## V4In2CN (P-3m1, trigonal), O_{C}, substitution level 1/4
DFT (LDA) results
density of states within about 0.4 eV of the Fermi level: 0.830 states/eV per atom

## GeTe, Ge_{Te}× in a sheet, supercell of 32 atoms
DFT-r2SCAN results
height between the outermost atoms: 1.698 Å
mean outward shift of the defect site's first shell of neighbours: 0.152 Å
largest shift of a host atom: 0.153 Å

## MgLu2TiO6 (P2_1/c, monoclinic), Bi_{Ti}, substitution level 1/4
PBEsol+U results
net spin moment of the cell: 1 μB
largest spin moment on one atom: 0.187 μB

## Ni5InP (P4/mmm), Ag substituting for Ni (12-fold site), 1 in 20
vdW-DF-cx results
density of states within about 0.4 eV of the Fermi level: 0.420 states/eV per atom

## PdAuSn6Sb2, (100) film, about 12 Å thick (on the ordered crystal's own axes)
DFT-HSE06 results
work function: 4.19 eV

## YHBrI (R3m, rhombohedral), Va_{I}×, supercell of 28 atoms
rev-vdW-DF2 results
net spin moment of the cell: 1 μB
largest spin moment on one atom: 0.143 μB

## Hf3Zr3IrSb2 (P31m, trigonal), Mo_{Zr}, substitution level 1/9
DFT-HSE06 results
substitution energy: 2.07 eV

## MgCd2HgTe4 (Amm2, orthorhombic), Ga_{Cd}, substitution level 1/8
DFT-r2SCAN results
substitution energy: 1.15 eV

## FeIr4ZnGa2 (P4/mmm, tetragonal), Fe_{Ir}×, supercell of 32 atoms
DFT-r2SCAN results
density of states within about 0.4 eV of the Fermi level: 0.240 states/eV per atom
spin polarisation near the Fermi level: -0.68 %
net spin moment of the cell: 19.26 μB
largest spin moment on one atom: 3.403 μB

## MnCoSn4 (C2/m, monoclinic), Ni_{Co}, substitution level 1/4
vdW-DF2 results
remark: doubtful
density of states within about 0.4 eV of the Fermi level: 0.578 states/eV per atom
spin polarisation near the Fermi level: 1.85 %
net spin moment of the cell: 0.407 μB
largest spin moment on one atom: 3.636 μB

## AuIn2SnBi (P3m1), (11-20) surface, 9.0 Å film
DFT-PBEsol results
surface energy: 0.56 J/m2

## Na3Li3Zn2NiO6 (P31m)
MACE-MPA-0 (machine-learned potential) results
shear modulus (Hill average): 39.93 GPa
Young's modulus (Hill average): 100.7 GPa
highest zone-centre vibration of the computed cell: 514.1 cm⁻¹
energy of mixing from NaLiZnO2 and NaLiNiO2 in the P3m1 structure: 3.278 meV/atom
Poisson's ratio (Hill average): 0.261
longitudinal speed of sound in a polycrystal: 5.771 km/s

## MnPdNiGa (I-4m2), (100) surface, 7.6 Å film
DFT-PBEsol results
work function: 4.50 eV

## Y2Ir3Ga (P6_3/mmc, hexagonal), Va_{Ir}×, supercell of 36 atoms
DFT-HSE06 results
density of states within about 0.4 eV of the Fermi level: 0.435 states/eV per atom

## CoPd4Ni4 (I4/mmm, tetragonal)
r2SCAN+rVV10 results
density of states within about 0.4 eV of the Fermi level: 0.877 states/eV per atom
spin polarisation near the Fermi level: -68.10 %
largest spin moment on one atom: 2.241 μB

## KSrBi (P6_3/mmc, hexagonal), (10-10) surface, 20.4 Å thin film
DFT-r2SCAN results
surface energy: 0.85 J/m2

## In3BiTe4 (I4/mmm, tetragonal), Va_{Te}× (next to 2 Bi and 4 In), supercell of 32 atoms
DFT-r2SCAN results
mean outward shift of the defect site's first shell of neighbours: -0.356 Å
largest shift of a host atom: 1.694 Å

## Rh5Sn (C2/m, monoclinic), (010) surface, 7.8 Å thin film
DFT-r2SCAN results
work function: 4.96 eV

## SnI2O6F2, Cl substituting for O (site 1 of 3) in a sheet, 1 in 18
HLE16 results
remark: doubtful
ionization potential: 8.24 eV

## TiMoC, film with its surfaces parallel to the (110) planes, ~8 Å thick
DFT-r2SCAN results
work function: 3.46 eV

## TaAl (I4_1/amd, tetragonal), (001) surface, 10.7 Å thin film
PET-OMAD-S (machine-learned potential) results
surface energy: 1.98 J/m2

## GaAl5P3As3 (Pmm2), neutral P vacancy (site 2 of 3), 24-atom cell, from the pure elements
DFT-PBEsol results
formation energy: 3.92 eV

## CsRbY2Se4 (P-6m2, hexagonal), Rb_{Cs}×, supercell of 32 atoms
DFT-HSE06 results
calculated widest gap near the Fermi level: 2.782 eV
calculated gap between filled and empty levels: 2.782 eV

## Co2ZnAl3 (P4/mmm, tetragonal), (101) surface, 5.5 Å thin film
DFT-HSE06 results
remark: doubtful: it includes the strain energy of another functional's geometry
surface energy: 1.79 J/m2